Compound  Space group  System  Theory  Remark  Result
InGaZnO4  P2/m  defect pair of an In-site vacancy and a Ga-on-Zn antisite defect, Ga and Zn ordered in rows, charge -1, spin 1/2, on the In site with 6 O at a mean 2.19 Å, about Cs symmetry, nucleus: Zn with 5 O at 1.96 to 2.22 Å, 2.02 Å from the atom with the most spin  r2SCAN on HSE06 geometries  -  ⁶⁷Zn quadrupolar coupling constant C_Q -11.0 MHz; net spin within the atom's Voronoi cell 0.022 electrons
C2H4 surface species on a CoSi2(111) slab with silicon termination  -  -  optB88-vdW//rev-vdW-DF2  the same calculation in rev-vdW-DF2 missed its lab check on binding energies  free energy of adsorption with harmonic vibrational contributions at 200 °C and 10 Pa 0.63 eV; free energy of adsorption with harmonic vibrational contributions at 300 °C and 10 Pa 0.88 eV; free energy of adsorption with harmonic vibrational contributions at 400 °C and 10 Pa 1.13 eV
gaseous Nb(OMe)3  -  name: trimethoxoniobium  B2GP-PLYP-D3(BJ)//ωB97X-D3(BJ)  -  ΔE_elec(triplet − singlet) 0.34 eV
decomposition of adsorbed BH2OCH(CH2N(CH3)2)(CH3) to adsorbed BHOCH(CH2N(CH3)2)(CH3) and adsorbed H over Cu(111)  -  -  harmonic transition-state theory on RPBE//rev-vdW-DF2  -  log10 of the backward rate constant in site⁻¹ s⁻¹ at 300 °C and unit coverages 10.2; log10 of the reaction probability per incident gas molecule at 300 °C -14.1
CuAl2  I4/mcm  pair of Ti atoms, each substituting for Al,, θ phase structure, 96-site supercell, 3.37 Å apart, on lattice sites 3.19 Å apart, sharing 4 host neighbours  r²SCAN  not checked against measurements; may not be converged with the k-mesh  pair binding energy (positive when binding is favorable) 0.039 eV
β-Si3N4  P63/m  Si on N's site next to a vacancy of N, charge -3, spin 1/2, on the N site with 3 Si at a mean 1.74 Å and the N site with 3 Si at a mean 1.74 Å, about C1 symmetry, nucleus: Si with 3 N at 1.85 to 1.90 Å and 1 Si at 2.34 Å, with the most spin  r2SCAN on HSE06 geometries  -  net spin within the atom's Voronoi cell 0.220 electrons
N_O defect in a-In-Zn-O (In/Zn = 1/1)  -  at an O site originally bonded to Zn at 1.95 Å, In at 2.07 Å, Zn at 2.08 Å, In at 2.14 Å  HSE  a learned potential made the glass; not checked against measurements, and a related check on crystals missed; the RPA puts such levels lower in energy; one site in one model  (−/+) defect level below the bottom of the conduction band 0.94 eV
gaseous OCHNCO  -  10 Pa in 100 Pa of N2  unimolecular rate theory on PBE0-D3(BJ)  the same calculation in ωB97M-V missed its lab check on main-group rates; faster routes may be missing  log10 k_uni (k_uni in s⁻¹, summed over all one-step decomposition channels) at 100 °C -19.1; log10 k_uni (k_uni in s⁻¹, summed over all one-step decomposition channels) at 200 °C -12.2; log10 k_uni (k_uni in s⁻¹, summed over all one-step decomposition channels) at 300 °C -7.7; log10 k_uni (k_uni in s⁻¹, summed over all one-step decomposition channels) at 400 °C -4.6; temperature for a total one-step unimolecular decomposition rate of 0.01 s⁻¹ 520 °C
OH-covered wurtzite CoO(0001) (5.7 bridging OH/nm²) as a model for the native oxide on Co  -  reaction Hacac → acac* + H* (by O-H scission; Hacac = acetylacetone (enol)), 1.40 nm² cell  optB88-vdW//r2SCAN+rVV10  r2SCAN+rVV10 missed its lab check on barriers; a higher saddle may lie on the way; the saddle may be that of another motion; this method nearly closes the oxide's gap  transition-state energy relative to the separated reactants -1.40 eV; maximum activation energy from any minimum along the reaction path 0.03 eV
amorphous indium gallium zinc oxide with an atomic ratio of In:Ga:Zn = 10:1:1  -  O atom (bonded to 3 In and 1 Ga; 3.48 Å from the defect) at interstitial H (charge -1; as H on metal; nearest metals In at 1.8 Å, In at 2.7 Å, In at 2.7 Å, In at 3.1 Å and In at 3.1 Å)  LAK on r2SCAN geometries  such values missed their lab check; a learned potential made the glass; usually not the lowest form at this charge  C_Q(¹⁷O) 1.11 MHz
dissociation of adsorbed MoCl5 into adsorbed MoCl4 and Cl on B-precovered Mo(110) (23.2 B atoms per nm²)  -  1.12 nm² cell  harmonic transition-state theory on rev-vdW-DF2  this method missed its lab check on clean surfaces' barriers; the saddle is mainly another motion than the bond's breaking; further bonds break past the saddle  decadic logarithm of the forward rate coefficient in s⁻¹ at 200 °C 9.9; decadic logarithm of the forward rate coefficient in s⁻¹ at 300 °C 10.2; decadic logarithm of the forward rate coefficient in s⁻¹ at 400 °C 10.5; log10 of the reaction probability per incident gas molecule at 300 °C 0.0
CCHC(O)CHC adsorbed on Rh(211)  -  -  optB88-vdW//rev-vdW-DF2  the same calculation in rev-vdW-DF2 missed its lab check  formation energy taking CH4(g), H2O(g) and H2(g) as reference states 5.36 eV
gas-phase dissociation Zr(OMe)3 → Zr(OMe)2 + OCH3  -  -  PBE0-D3(BJ)//ωB97X-D3(BJ)  not checked against measurements; a ground state's spin is unsure  bond dissociation energy D_0 5.03 eV
lone gallium atom on a free-standing one-layer 1T-HfS2 membrane with one missing S atom in the top face  -  -  rev-vdW-DF2 on r2SCAN+rVV10 geometries  not checked against measurements  out-of-plane diffusion barrier across the sheet from the top side, from the landing site 2.68 eV; bottom-to-top penetration barrier (E_b) from the as-landed adsorbed state 2.44 eV
SiO2(101) (α-cristobalite, single SiOH: 4.9 nm⁻²)  -  C atom (in C4H9AlO; bonded to 3 H and C; one of 2 alike) of the adsorbed product of the step O-AlMe(OiPr)* + H → O-Al(OiPr)(CH2)* + H2 (earlier: AlMe2(OiPr) monomer binds at O-H and loses Me as CH4), coverage 0.61 per nm²  r2SCAN on r2SCAN+rVV10 geometries  the product may have lower forms  ground-state QTAIM charge of C -0.03 e; final-state Bader charge of C, including the core-hole charge -1.08 e; screening electrons gained by the adsorbate with the core hole (Bader count, which overstates charge transfer) 0.06
w-GaN:Fe with Fe at 8.33% of cation sites  -  stress-free, one quasi-random Ga44Fe4N48 cell  GGA-PBEsol  not checked against measurements; the gap is narrow, which makes responses unsure  ε_⊥^S (static, E ⊥ c) 10.90; low-frequency dielectric constant for E ∥ c, clamped cell 12.11